* YAlN2 in P3m1, trigonal: MACE-MPA-0 (machine-learned potential) lowest optical phonon at the zone centre (negative if imaginary) 45.74 cm⁻¹
* TaNb3As2P2 in Cm, monoclinic: PET-OMat-S (machine-learned potential) lowest optical phonon at the zone centre (negative if imaginary) 124.4 cm⁻¹
* FePtPdNi in Cmmm: EAM (force field) lowest optical phonon at the zone centre (negative if imaginary) 58.30 cm⁻¹
* PtSe2, 2D slab, +3% biaxial strain in its plane: GFN1-xTB (tight binding) lowest optical phonon at the zone centre (negative if imaginary) 145.4 cm⁻¹
* chalcopyrite CdSiAs2, +3% biaxial strain in the (001) plane: PBE+D3(BJ) lowest optical phonon at the zone centre (negative if imaginary) 42.16 cm⁻¹
* t-Te: PBEsol+D3 lowest optical phonon at the zone centre (negative if imaginary) 77.18 cm⁻¹
* L10 PdZn in P4/mmm, tetragonal, +1.6% uniaxial strain along [001], other dimensions held: rVV10 lowest optical phonon at the zone centre (negative if imaginary) 152.3 cm⁻¹
* Z phase (NbCrN), -1.5% biaxial strain in the (001) plane: DFT (r2SCAN) lowest optical phonon at the zone centre (negative if imaginary) 145.3 cm⁻¹
* LiNi6P4 in P-6m2, hexagonal: SevenNet-0 (machine-learned potential) lowest optical phonon at the zone centre (negative if imaginary) 97.71 cm⁻¹
* Be2RuPt in P4/mmm, tetragonal, +2.4% shear strain between [100] and [001]: DFT-PBEsol lowest optical phonon at the zone centre (negative if imaginary) 116.3 cm⁻¹
* Mg3ZnF8 in Pmmm, orthorhombic: SevenNet-l3i5+D3(BJ) (machine-learned potential) lowest optical phonon at the zone centre (negative if imaginary) 70.56 cm⁻¹
* Hf5SiN8 in R-3m, rhombohedral: PET-OMAD-S (machine-learned potential) lowest optical phonon at the zone centre (negative if imaginary) 22.83 cm⁻¹
* Sr2RuSnO6 in I4/m, tetragonal: SevenNet-0 (machine-learned potential) lowest optical phonon at the zone centre (negative if imaginary) -81.14 cm⁻¹
* Cd2SeTe in P3m1, trigonal, +1.5% biaxial strain in the (0001) plane: DFT-PBEsol lowest optical phonon at the zone centre (negative if imaginary) 29.83 cm⁻¹
* BN, 2D slab, -1% biaxial strain in its plane: DFT-PBEsol lowest optical phonon at the zone centre (negative if imaginary) 796.2 cm⁻¹
* Ba2ZnSeO6 in Fm-3m, cubic, on the lattice of Ba2ZnTeO6: DFT-PBE lowest optical phonon at the zone centre (negative if imaginary) 24.23 cm⁻¹